Computed values

1. one Cl2 molecule on free-standing monolayer h-BN with a four-atom hole (one N and its three neighbours) whose 6 rim atoms are replaced by O: HSE06-D3(BJ) on r2SCAN+rVV10 geometries (remark: r2SCAN+rVV10 missed its lab check on the few such cases measured; partly strain, at r2SCAN+rVV10's lattice constant) energy of the penetration transition state with respect to the free gas 1.67 eV, activation energy for permeation from the physisorbed state 1.92 eV, overall permeation barrier measured from the well inside the opening 0.38 eV
2. reaction CH3N* → CH3* + N* on Si-terminated ZrSi2(021) (axes c < a < b): harmonic transition-state theory on r2SCAN+rVV10//rev-vdW-DF2 (remark: the same calculation in rev-vdW-DF2 missed its lab check on barriers) log10(k$_{f}$/s⁻¹) at 200 °C -9.3, log10(k$_{f}$/s⁻¹) at 300 °C -5.3, log10(k$_{f}$/s⁻¹) at 400 °C -2.5, 300 °C reverse rate constant per site at unit coverages, log10(k/s⁻¹) -12.8